Computed values

At the GGA-PBEsol level, HfGeSi2O8 [I-4m2] (-2% biaxial strain in the (001) plane) shows an orientationally averaged effective hole mass (harmonic average) of 1.778 m0 and an average in-plane stress (σxx + σyy)/2 (tensile > 0) of -7.808 GPa.

At the GGA-PBEsol level, Ba2TiSnO6 [Pmm2] (-0.5% biaxial strain in the (010) plane) (remark: doubtful) shows an orientationally averaged effective hole mass (harmonic average) of 1.060 m0.

According to GGA-PBE, lutetium oxysulfide (Lu2O2S) [P-3m1, no. 164] (cell parameters taken from La2O2S) (remark: doubtful) has an orientationally averaged effective hole mass (harmonic average) of 1.107 m0.

According to GGA-PBEsol, SnGeSiN4 [Cm, no. 8] (under biaxial strain of -1% in the (001) plane) has an orientationally averaged effective hole mass (harmonic average) of 0.646 m0, a total energy per atom referenced to zero strain of 3.834 meV/atom and an average in-plane stress (σxx + σyy)/2 (tensile > 0) of -5.738 GPa.

At the SCAN level, ZrAl2BaO6 [P4/mmm, no. 123] shows an orientationally averaged effective hole mass (harmonic average) of 1.962 m0.

At the r²SCAN level, LiPSe2 [Cc, no. 9] shows an orientationally averaged effective hole mass (harmonic average) of 0.574 m0.

At the GGA-PBE level, a 2D sheet of InAgI2 (+0.8% uniaxial strain along the shortest lattice vector) (remark: doubtful) shows an orientationally averaged effective hole mass (harmonic average) of 0.854 m0.

At the rev-vdW-DF2 level, GaB3N2P2 [Cm, no. 8] shows an orientationally averaged effective hole mass (harmonic average) of 0.415 m0.

At the GGA-PBEsol level, NbTaK2O6 [R3m, no. 160] (remark: doubtful) shows an orientationally averaged effective hole mass (harmonic average) of 1.440 m0.

According to GGA-PBE, Ta2ScLaO8 [C2, no. 5] (remark: doubtful) has an orientationally averaged effective hole mass (harmonic average) of 2.422 m0.

At the GGA-PBE level, InYSi2O7 [C2, no. 5] (uniaxial [001] strain of -3%, laterally clamped) shows an orientationally averaged effective hole mass (harmonic average) of 2.250 m0, a total energy per atom referenced to zero strain of 7.562 meV/atom and a stress along the uniaxial loading direction (positive for tension) of -5.939 GPa.

At the r²SCAN level, Cd2BeS2Se [P3m1, no. 156] shows an orientationally averaged effective hole mass (harmonic average) of 0.387 m0.